Computed values

Crystal  Space group  Case  Functional  Calculated band gap [eV]  experiment
Pb3Zr2TiO9  Amm2  -  PBE0  4.66  -
fluorite-type BaF2  -  -  PBE0@PBE  9.43  band gap 10.5 eV
Mg4SeTe3  P3m1  -  GW (G0W0 from PBE)  3.35  -
BeZn3Te4  P3m1  -  WC  1.52  -
Al3PAs2  P3m1  +1.5% shear, axes [11-20] and [0001]  GW (G0W0 from PBE)  1.95  -
In2PSb  P3m1  lattice fixed to that of In2PAs  HSE06 hybrid DFT  0.00  -
SbVS4  P-6m2  lattice fixed to that of SbNbS4  HSE06 hybrid DFT  0.00  -
Sn4GeSi3  R3m  +1% biaxial strain in the (0001) plane  r2SCAN meta-GGA  0.00  -